{"formula": "amorphous InGaZnO4", "case": "O atom (neighbours Ga at 1.86 Å (which has 4 O), Ga at 1.88 Å (4 O), In at 2.20 Å (5 O); 2.41 Å from the defect) at an O vacancy (charge +2; the missing O was bonded to 2 Ga and 1 Zn; nearest metals Ga at 1.6 Å, Zn at 1.9 Å, Zn at 2.5 Å, Ga at 2.8 Å and Zn at 3.1 Å), 1 eV broadening, energies calibrated against the measured ZnO peak", "xc": "r2SCAN with a full core hole", "remark": "not checked against measurements; a learned potential made the glass; includes a lasting rearrangement of the glass", "maximum cross-section σ_max of the 1st of 4 O K-edge absorption peaks [Mb]": 0.99, "oxygen K-edge photoabsorption cross section at peak 2 of 4 [Mb]": 1.02, "O K-edge XANES peak cross-section (peak 3 of 4) [Mb]": 0.43, "O K-edge NEXAFS peak height (absolute cross section, 4th of 4 peaks) [Mb]": 0.41}